First-principles data

Calculations on CsFeTiO4 (P321, trigonal) with r2SCAN+U yield a net magnetic moment μ of 0.00 μB per atom. Calculations on K2MnSe2 (Ibam, orthorhombic) with r²SCAN yield a net magnetic moment μ of 0.00 μB per atom. Calculations on Ac2Cu2O5 (Pbam, orthorhombic) with r²SCAN yield a net magnetic moment μ of 0.00 μB per atom. Calculations on Cu2InGaS4 (I-4) with PBE yield a net magnetic moment μ of 0.00 μB per atom. With r²SCAN, we obtain for Sc2NiGa3 (P63/mmc) a net magnetic moment μ of 0.16 μB per atom. Calculations on double perovskite Sr2YRuO6 with r²SCAN yield a net magnetic moment μ of 0.00 μB per atom. Calculations on CoPtBe2 (I4/mmm, tetragonal) with r²SCAN yield a net magnetic moment μ of 0.00 μB per atom. With r2SCAN+U+rVV10, we obtain for VRe2O9 (Cmc21) a net magnetic moment μ of 0.00 μB per atom. Calculations on SrLaVTcO6 (Pc, monoclinic) with r2SCAN+U yield a net magnetic moment μ of 0.10 μB per atom. With PBE, we obtain for AgBiS2 (Fd-3m, cubic) a net magnetic moment μ of 0.00 μB per atom. With PBE, we obtain for EuVN2 (R-3m, rhombohedral) a net magnetic moment μ of 1.49 μB per atom. Calculations on WFe2Co3Al4 (R-3m, rhombohedral) with r²SCAN yield a net magnetic moment μ of 0.00 μB per atom.